Computed values

We ran HSE on CaFePN (P4/nmm) and found that its theoretical VBM–CBM gap is 0.0 eV.

We ran HSE on CsPr(CO3)2 (P-1) (remark: 4f levels left out) and found that its theoretical VBM–CBM gap is 6.5 eV.

When Sc4CoNi2Cu (R-3m) is calculated with r²SCAN, the magnitude of CQ(Ni) is 1.19 MHz, the highest Ni NQR frequency is 0.594 MHz, the electric field gradient Vzz at Cu is -0.80 ×10²¹ V/m², the EFG asymmetry parameter η at the Cu site is 0.00, the magnitude of CQ(Cu) is 4.25 MHz and the highest Cu NQR frequency is 2.13 MHz.

When MgZr3Co4 (R-3m) is calculated with r²SCAN, the electronic DOS at the Fermi energy is 0.38 per eV per atom.

When La2Rh3Au (R-3m) is calculated with r²SCAN, the La 5d partial density of states at the Fermi level per eV per La atom is 0.55, the La 4f partial density of states at the Fermi level per eV per La atom is 0.074, the Rh 4d partial density of states at the Fermi level per eV per Rh atom is 0.60 and the Au 5d partial density of states at the Fermi level per eV per Au atom is 0.17.

When LaPd3Se4 (Pm-3n) is calculated with r²SCAN, the V/N is 22 A^3/atom.

We ran r²SCAN+U on Ni3VO4(AsO4) (C2/m) and found that its first-order pressure coefficient of the electronic gap is -8.1 meV/GPa, its theoretical volume deformation potential of the band gap aV is 1.19 eV, its theoretical direct-gap volume deformation potential aV is 0.75 eV, its d ln M/d ln V is 0.05 and its bulk modulus is 147 GPa.

We ran r²SCAN on Ba2Mg3Pd2 (C2/m) and found that its ρλ along the worst axis is 27.2 ×10⁻¹⁶ Ω m².

We ran r²SCAN on TaAlSi (Fdd2) and found that its D(EF) with spin-orbit interaction is 0.28 per eV per atom and its cohesive energy including spin-orbit coupling is 5.63 eV per atom.

We ran r²SCAN on Ba2MgIr4Si4 (Cmcm) and found that its electronic DOS at the Fermi energy is 0.44 per eV per atom.

We ran r²SCAN+rVV10 on RbKAuP (P2_1/m) and found that its theoretical SOC-corrected minimum direct gap is 1.00 eV.

We ran GW (G0W0@r²SCAN) on AgCoF3 (R-3c) and found that its theoretical smallest direct gap is 3.30 eV, its theoretical energy gap including spin-orbit interaction is 3.24 eV, its Z_VBM is 0.72 and its spectral weight of the quasiparticle peak at the CBM is 0.84.

When BaEuAg2S2F2 (P4mm) is calculated with r²SCAN, the Js is 0.51 T and the spin polarization ratio at the Fermi level is 87 %.

We ran r²SCAN shifted to the HSE06 gap on KSr(NH2)3 (P2_1/c) and found that its nb(589 nm) is 1.62, its refractive index at 589 nm nearly normal to the bc plane is 1.63 and its n (λ = 589 nm, E at 3° to c) is 1.71.

We ran r²SCAN on Cu4Au4Sn (I4/m) and found that its D(EF) with spin-orbit interaction is 0.32 per eV per atom.

We ran r²SCAN+U on Ag6NiF8 (R-3) and found that its bulk modulus is 79 GPa.